Calculated properties

We ran DFT (r2SCAN) on AgAs₂Na₅ [R3̄m, #166] and found that its me* is 0.16 m0. We ran r2SCAN+D3(BJ) on Hf₃Se₂Te₄ [P3̄m1, #164] and found that its bulk modulus B0 is 28 GPa. When ordered Hf₀.₂₅Ti₀.₇₅S₂ [R3̄m, #166] is calculated with rev-vdW-DF2, the E_form is -1.51 eV/atom. When Co3Ga [I4/mmm] is calculated with DFT-PBEsol (remark: doubtful), the cell parameter along the c axis is 6.802 Å. We ran hybrid DFT (HSE06) on AgNi₂S₄V [P4̄2m, #111] (+2% (001) biaxial strain) and found that its maximum local spin moment is 0.902 μ_B. We ran HSE06+D3(BJ) on C₁₄H₁₀N₄Te₄ [P1̄, #2] (at 1 GPa) and found that its average DOS within approximately ±0.4 eV of the Fermi level is 0.106 states/eV per atom. When C₂Ge₂PbSi₃ [P4̄m2, #115] is calculated with PET-MAD-S 1.6 (machine-learned potential) (remark: without LO-TO splitting), the highest Γ-point phonon frequency is 824 cm⁻¹. We ran DFT-PBEsol on Mn3Se4 [P63/m] (spins ferromagnetic) and found that its E_form is -0.38 eV/atom.